First-principles data

Sn₄Sc₃Ca₂ [P2₁/c] by r2SCAN -> normalized volume derivative of the magnetic moment, (V/M)(dM/dV) 0.42, bulk modulus 59.7 GPa
C₄H₁₆N₂O₁₀ [P-1] by r2SCAN+rVV10 -> energy above the convex hull 358 meV per atom, cohesive energy Ec 3.93 eV/atom, ρ_calc 1.68 g cm⁻³
Al₄Ga₃Sr [P4/mmm] by r2SCAN -> elastic tensor component C11 110 GPa, elastic tensor component C12 33.6 GPa, elastic tensor component C13 42.1 GPa, elastic tensor component C33 128 GPa, elastic tensor component C44 54.5 GPa, elastic tensor component C66 37.6 GPa
Zr6CuO [P-1] by r2SCAN -> Zr–O nearest-neighbor distance 2.21 Å, Zr–Cu nearest-neighbor distance 2.63 Å
Ga₃LaGe [Cmcm] by r2SCAN -> reflection dip wavelength λ_dip 420 nm, reflectance R(λ_dip) 61 %
Sr2Pd3O8 [R-3m] by r2SCAN -> mn* parallel to the (001) plane 2.3 m_e, electron m* (∥ c) 1.9 m_e
InCu₅Sr₁₂ [Immm] by r2SCAN -> copper 3d occupation number per atom 9.9, occupied Cu 3d band center relative to the Fermi level -2.88 eV, indium 5s occupation number per atom 1.7, occupied In 5s band center relative to the Fermi level -4.82 eV, indium 5p occupation number per atom 3.7, occupied In 5p band center relative to the Fermi level -0.78 eV
Mg2ScNbO6 [R3] by r2SCAN -> mn* parallel to the (001) plane 3.7 m_e, electron m* (∥ c) 4.7 m_e
Al₃Ga₈Ca₃ [Immm] by r2SCAN -> gallium 4s occupation number per atom 1.1, occupied Ga 4s band center relative to the Fermi level -6.66 eV, gallium 4p occupation number per atom 2.4, occupied Ga 4p band center relative to the Fermi level -3.48 eV, aluminum 3p occupation number per atom 2.2, occupied Al 3p band center relative to the Fermi level -3.86 eV
In₃Ni₂Ti₃ [P-62m] by r2SCAN -> magnetic moment 0.2 Bohr magnetons per atom
perovskite-type Rh₃PrB by r2SCAN -> average volume of praseodymium atoms by Bader partitioning 17.1 Å^3, average volume of rhodium atoms by Bader partitioning 17.5 Å^3, average volume of boron atoms by Bader partitioning 7.0 Å^3
SnSeS [C2/m] by r2SCAN+rVV10 -> Vzz(Sn) 0.70 ×10²¹ V/m², ηQ(Sn) 0.75, Vzz(Se) -7.57 ×10²¹ V/m², ηQ(Se) 0.36, Vzz(S) -5.67 ×10²¹ V/m², ηQ(S) 0.14
In₄IrMg [I4/mcm] by r2SCAN -> absorptive part of the interband relative permittivity at 0.5 eV 64, absorptive part of the interband relative permittivity at 0.75 eV 47, absorptive part of the interband relative permittivity at 1 eV 36, absorptive part of the interband relative permittivity at 1.25 eV 25, absorptive part of the interband relative permittivity at 1.5 eV 20, absorptive part of the interband relative permittivity at 2 eV 17
zirconium selenite (Zr(SeO₃)₂) [P2₁/c] by r2SCAN -> elastic tensor component C11 84.7 GPa, elastic tensor component C12 41.5 GPa, elastic tensor component C13 26.6 GPa, elastic tensor component C22 90.3 GPa, elastic tensor component C23 39.3 GPa, elastic tensor component C33 48.7 GPa
KFeInH6 [P312] by r2SCAN shifted to the HSE06 gap -> static index of refraction (electronic only) 1.96, ion-clamped dielectric constant 3.84, refractive index n (λ = 589 nm) 2.03, long-wavelength Δn 0.247, birefringence Δn at 589 nm 0.297, constringence 18
PuOCl₄ [I4/m] by r2SCAN+rVV10 -> mn* parallel to the (001) plane 9.7 m_e, electron m* (∥ c) 5.2 m_e
CsCl-type InLa by r2SCAN -> CIELAB lightness 82, redness (a*) -5, b* coordinate in CIELAB colour space 2, C* (CIELAB color) 6
Hf₂CrS₄ [C2/m] by r2SCAN -> Cr–S nearest-neighbor distance 2.48 Å, Hf–S nearest-neighbor distance 2.53 Å
Ga₂Ni₂Mn [P-3m1] by r2SCAN -> volume-specific absorption cross-section σ_abs/V of a small sphere in H₂O (400–700 nm) 17 μm²/μm³, volume-specific absorption cross-section σ_abs/V of a small sphere in H₂O (700–1350 nm) 7.3 μm²/μm³
BiV3O9 [C2221] by r2SCAN -> energy spacing of the two uppermost valence bands 0.00 eV
Zn₈Rh₄Sc [I4/mmm] by r2SCAN -> CIELAB lightness 73, redness (a*) 2, b* coordinate in CIELAB colour space -2, C* (CIELAB color) 3
CuNa₂K₃F₉ [P2₁/m] by r2SCAN -> calculated Eg 0.0 eV
barium bismuth oxide (BaBiO₃) [R3] by r2SCAN -> average volume of barium atoms by Bader partitioning 25.0 Å^3, average volume of bismuth atoms by Bader partitioning 16.6 Å^3, average volume of oxygen atoms by Bader partitioning 16.4 Å^3
TiHf₃Sr₄O₁₂ [P-1] by r2SCAN + spin-orbit coupling -> spin-orbit-induced spin splitting in the valence band 0.00 meV, valence-band spin-splitting constant 0.00 eV Å, spin-orbit-induced spin splitting in the conduction band 0.00 meV, spin-splitting parameter α of the conduction band 0.00 eV Å
La8GeP5 [I-4] by r2SCAN+rVV10 -> avg. Bader charge (La) 1.37 e, avg. Bader charge (Ge) -1.81 e, avg. Bader charge (P) -1.82 e
BiMg₂CaAs [P3m1] by HSE06 -> calculated Eg (direct) 1.20 eV, calculated SOC-corrected band gap 0.62 eV, calculated direct band gap with SOC 0.62 eV
Rh₅Ta₄Sb₅ [I-4] by r2SCAN -> energy spacing of the two uppermost valence bands 0.09 eV
Ag₂Mg₃Sc [Pmc2₁] by r2SCAN -> Mg–Ag nearest-neighbor distance 2.76 Å, Sc–Ag nearest-neighbor distance 2.89 Å
Y5AsS4 [Immm] by r2SCAN -> ωp 5.60 eV, √⟨v_F²⟩ 7.98 ×10⁵ m/s, λ × ρ0 13.1 ×10⁻¹⁶ Ω m², minimum plasma frequency 5.05 eV, plasma frequency along the direction where it is highest 6.16 eV, ρλ product along the best axis 11.2 ×10⁻¹⁶ Ω m²
Ti₂RbBr₆ [C2/m] by r2SCAN+U+rVV10 -> effective mass of holes in the b direction 1.9 m_e, hole effective mass along a 4.4 m_e
VTiAgO₅ [C2/c] by r2SCAN -> electron effective mass me* at 11° to [101] 0.67 m_e, electron effective mass along the b axis 1.3 m_e, electron effective mass me* at 8° to [10−1] 1.9 m_e
MgYLa₂C [P4/mmm] by r2SCAN -> volume-specific absorption cross-section σ_abs/V of a small sphere in H₂O (400–700 nm) 25 μm²/μm³, volume-specific absorption cross-section σ_abs/V of a small sphere in H₂O (700–1350 nm) 8.4 μm²/μm³